Simulation summary

Calculations on the (111) face of Mg2Si [Fm-3m] (11.0 Å slab) with DFT-LDA yield an electron affinity of 3.03 eV.
With HSE06 hybrid DFT, we obtain for the (100) face of Hg2ZnO3 [Cmc21] (5.3 Å slab) an electron affinity of 3.23 eV.
Calculations on the (101) face of α-cristobalite GeO2 (12.3 Å slab) with HISS yield an electron affinity of 4.29 eV.
Calculations on the (110) face of RhAsS [P213] (8.1 Å slab) with HSE06 hybrid DFT yield an electron affinity of 4.25 eV.
Calculations on an ultrathin sheet of ordered MoSe0.5Te1.5 [Cm] (3-layer) with r2SCAN+rVV10 (remark: doubtful) yield an electron affinity of 4.60 eV.
Calculations on the (100) face of LiAgMoO4 [I-4] (7.6 Å slab) with r2SCAN meta-GGA yield an electron affinity of 3.87 eV.
Calculations on the (11-20) face of ordered CaCuAs0.5Sb0.5 [P-6m2] (8.6 Å slab) with DFT (PBEsol) yield an electron affinity of 3.38 eV.
With DFT-LDA, we obtain for the (001) face of Li9BiSb2 [Immm] (13.9 Å slab) an electron affinity of 3.07 eV.
With HSE06 hybrid DFT, we obtain for the (010) face of Ba2SiO2S2 [P21/m] (9.1 Å slab) an electron affinity of 1.83 eV.
With HSEsol, we obtain for the (100) face of CsK2CdF5 [Immm] (8.7 Å slab) an electron affinity of 1.10 eV.
With DFT (PBEsol), we obtain for the (100) face of ordered Cd0.2Zn0.8Se0.2Te0.8 [Imm2] (4.3 Å slab) an electron affinity of 3.16 eV.
Calculations on the (010) face of SrAu2SnSe4 [I222] (15.8 Å slab) with SOGGA yield an electron affinity of 4.23 eV.
With rMS-RPBEl, we obtain for the (010) face of Ba2SrWO6 [C2/m] (12.0 Å slab) an electron affinity of 1.69 eV.
With HSE06 hybrid DFT, we obtain for the (010) face of SnGeSi [Imma] (film thickness: 4.2 Å, termination: H) an electron affinity of 3.29 eV.
With DFT-LDA, we obtain for the (010) face of AgCuO2 [P21/c] (6.5 Å slab) an electron affinity of 5.50 eV.
With r2SCAN meta-GGA, we obtain for the (001) surface of CsBF4 [Pnma] (11.5 Å film) an electron affinity of 0.45 eV.
Calculations on the (100) face of Ga2BN2P [Imm2] (4.8 Å slab) with PBEsol+D3(BJ) yield an electron affinity of 4.56 eV.
With MGGAC, we obtain for the (001) surface of BaTeO4 [P21/c] (13.5 Å film) an electron affinity of 2.14 eV.
Calculations on the (010) face of CsBC2F8 [P21/m] (11.3 Å slab) with HSE06 hybrid DFT yield an electron affinity of 0.94 eV.
With PBEsol+D3(BJ), we obtain for the (110) surface of antifluorite Li2S [Fm-3m] (22.1 Å film) an electron affinity of 2.12 eV.
Calculations on the (100) face of ordered InP0.8As0.2 [I-4] (9.3 Å slab) with HLE16 yield an electron affinity of 4.02 eV.
Calculations on the (100) face of LuAgTe2 [P-421m] (3.4 Å slab) with r2SCAN+SOC yield an electron affinity of 4.11 eV.
Calculations on the (001) face of inverse trirutile Cr2TeO6 (13.7 Å slab) with r2SCAN meta-GGA yield an electron affinity of 6.11 eV.
Calculations on the (010) face of InAl2P3 [Cc] (5.9 Å slab) with N12 yield an electron affinity of 4.53 eV.
With HSEsol, we obtain for the (11-20) face of MgCN2 [P63/mmc] (6.5 Å slab) an electron affinity of 1.71 eV.
With PBEsol+D3(BJ), we obtain for the (010) face of sanguite (KCuCl3) (13.7 Å slab) (remark: not the ground state; doubtful) an electron affinity of 5.08 eV.
With HSE06 hybrid DFT, we obtain for the (010) surface of InGa2P2Sb [Cm] (4.1 Å film) an electron affinity of 3.38 eV.
With DFT (PBEsol), we obtain for the (11-20) face of Pb3Sn2STe4 [R3m] (4.4 Å slab) an electron affinity of 3.63 eV.
With HISS, we obtain for the (100) face of ordered Cd0.6Zn0.4S [C2] (13.4 Å slab) an electron affinity of 4.51 eV.
With DFT (PBEsol), we obtain for the (010) face of AgTl2CrCl6 [C2/m] (6.9 Å slab) an electron affinity of 5.17 eV.
Calculations on the (101) face of ScCuOS [P4/nmm] (9.9 Å slab) with r2SCAN-L yield an electron affinity of 3.04 eV.
With rVV10+SOC, we obtain for an ultrathin sheet of NpO2F2 [R-3m] (2-layer) an electron affinity of 7.43 eV.